Computed values

With a calculation of effective masses (r²SCAN on HSE06's structure, without spin-orbit coupling), we obtain for rhombohedral MgZnSn₂O₆ in R3, #146 an absolute VBM offset between spin channels of 0.00 eV.